Simulation summary

ωB97M-V/SMD//B3LYP-D4 gives the first transition state in the aqueous cleavage of the Si-C bond of Si(OH)3-CH2SiH3 (a cluster model of SiC or SiCO) by acid hydrolysis with H3O⁺ (1 further explicit water, etchant at 1 mol/L, dissociative path; at this point: H transfer) a Wiberg index of the scissile Si–C bond to the leaving group of 0.56, a q_IAO(central Si) of 1.92 e and an IAO charge q(C) of the leaving atom of -1.15 e.
PBE0-D3(BJ) predicts that the gas-phase reaction SiMe2Cl2 + HF → SiMeFCl2 + CH4 has a modulus of the imaginary harmonic frequency of the transition structure of 878 cm-1, a F-H distance of the breaking bond at the TS of 1.231 Å, a Si-C distance of the breaking bond at the TS of 2.107 Å, an internuclear distance of the partially formed C-H bond in the activated complex of 1.293 Å and an internuclear distance of the partially formed Si-F bond in the activated complex of 1.913 Å.
DFT-PBEsol predicts that polar orthorhombic (Pca21) Hf0.5Zr0.5O2 with Nb on 6.25% of the cation sites and N on 3.12% of the anion sites (stress-free, one quasi-random Hf15Zr15Nb2O62N2 cell) (remark: not checked against measurements) has an ε_∞ (mean) of 5.57.
r2SCAN+rVV10 predicts that an O dangling bond (backed by two Al) with added H near the interface of amorphous Al2O3 on monolayer MoS2 (2.1 Å into the amorphous Al2O3 from interface 2) (remark: one site in one model; a lower structure may be missing; not checked against measurements) has a binding energy (positive if bound) relative to a free H atom (Fermi level at the VBM of monolayer MoS2) of 5.31 eV, a binding energy (positive if bound) relative to a free H atom (Fermi level at mid-gap of monolayer MoS2) of 4.44 eV and a binding energy (positive if bound) relative to a free H atom (Fermi level at the CBM of monolayer MoS2) of 3.58 eV.
PBE0-D3(BJ)//ωB97X-D3(BJ) predicts that the gas-phase dissociative electron attachment e⁻ + WCp(CO)(NO) → W(CO)(NO)⁻ + Cp (remark: not checked against measurements; a ground state's spin is unsure) has a reaction threshold energy from thermochemistry at 0 K of 3.24 eV.
r2SCAN on HSE06 geometries gives Ti on Si's site in diamond cubic Si (Fd-3m) (charge -1, spin 1/2, about D2d symmetry, nucleus: Si with 3 Si at 2.33 to 2.34 Å and 1 Ti at 2.50 Å, 2.5 Å from the atom with the most spin, mean of 4 alike) (remark: sensitive to the k-mesh) a N↑ − N↓ in the atom's Voronoi cell of 0.012 electrons.
one-shot HSE06 on r2SCAN+rVV10 orbitals and geometries gives a slab model of the tetragonal HfO2 (001) surface (P42/nmc, free-standing, 6 cation layers) (Miller indices referred to a 3.6 × 3.6 × 5.2 Å cell, under -3% biaxial strain, clean surfaces) (remark: not checked against measurements; the k-mesh can miss a band edge) an ionisation potential averaged over the two faces of 8.87 eV, a χ (mean of both faces) of 3.10 eV and a theoretical band gap (counting any surface states) of 5.77 eV.
rev-vdW-DF2 predicts that AlH2Cl* on Ru(0001) (remark: this method missed its lab check) has an adsorption energy (negative values indicate binding) of -3.59 eV and a formation energy relative to Al(s), HCl(g) and H2(g) of -3.77 eV.